Simulation summary

r-boron nitride, atomically thin sheet, 1L by HSE06@PBE → ionization potential 6.6 eV
InGa2Al3Te6, sheet by GGA-PBE → lattice constant a 7.217 Å, height between the outermost atoms 5.143 Å
trigonal GaAlAsSb in P3m1 by GGA-PBE → computed band gap 0.4 eV
zinc blende gallium monophosphide, (110) slab, d_slab = 9.6 Å by vdW-DF-C09 (remark: doubtful: it includes the strain energy of another functional's geometry) → surface energy 1.0 J/m2 [observed: surface energy = 1.9 J/m² (zinc-blende, (110) face)]